rev-vdW-DF2 run on α-cristobalite SiO2(101) with a single-silanol density of 4.9 nm⁻², band of the O-H stretch of weakly hydrogen-bonded OH bonded to Si (the higher in wavenumber of 2 such; 2 modes per cell) at the reacting site before the step Ru(chd)(CO)3 → Ru(chd)(CO)2* + CO (chd = 1,3-cyclohexadiene), 1.6 nm² cell (remark: such values missed their lab check in r2SCAN+rVV10) finished: intensity-weighted harmonic frequency ΣI_iω_i/ΣI_i = 3621 1/cm